Computed values

1. Ga4BP5 (space group R3m, #160): PET-OMAD-S (machine-learned potential) second-order elastic constant C44 45.80 GPa, isotropic Poisson ratio (VRH) 0.261, empirical-model Hv 7.650 GPa, polycrystalline longitudinal sound velocity 6.230 km s⁻¹, transverse acoustic velocity vT in polycrystalline form 3.542 km s⁻¹, Debye temperature from elastic wave velocities 445.0 K
2. Nb8V (space group I4/mmm): SevenNet-0 (machine-learned potential) second-order elastic constant C44 9.16 GPa, isotropic Poisson ratio (VRH) 0.465, polycrystalline longitudinal sound velocity 4.836 km s⁻¹, transverse acoustic velocity vT in polycrystalline form 1.237 km s⁻¹, Debye temperature from elastic wave velocities 160.9 K
3. SrS2 (space group Immm, #71): N12 average volume per atom 25.8 Å^3/atom
4. LaHfIr2 (space group P4/mmm, #123): HSE second-order elastic constant C13 112.2 GPa, second-order elastic constant C33 304.6 GPa, second-order elastic constant C44 44.00 GPa, isotropic Poisson ratio (VRH) 0.329, polycrystalline longitudinal sound velocity 3.953 km s⁻¹, transverse acoustic velocity vT in polycrystalline form 1.997 km s⁻¹